Simulation summary

ordered Hf0.5Zr0.5O2 in Pc, #7, Sc–Ga complex (Sc(Hf)–Ga(Hf)), polar orthorhombic phase, Hf and Zr in alternate (001) planes, charge -1, spin 1/2, about C1 symmetry, nucleus: Sc with 7 O at 2.05 to 2.41 Å, part of the defect, 2.41 Å from the atom with the most spin by hybrid DFT (HSE06) (remark: transition-metal guests' couplings missed their lab check; this charge is never the stable one) → ⁴⁵Sc principal hyperfine coupling constant (smallest in magnitude) -6.73 MHz, intermediate-magnitude principal value of the ⁴⁵Sc hyperfine tensor -8.73 MHz, largest-magnitude principal ⁴⁵Sc HFCC -8.99 MHz, ⁴⁵Sc hyperfine A_iso (core-polarization term) 0.87 MHz